DFT results

Compound  Space group  Functional  Remark  Mixing enthalpy with respect to I4/mcm SrTiO<sub>3</sub> and I4/mcm BaTiO<sub>3</sub> [meV atom⁻¹]
BaSrTi2O6  Fm-3m  r²SCAN  doubtful: it includes the strain energy of another functional's geometry  8.912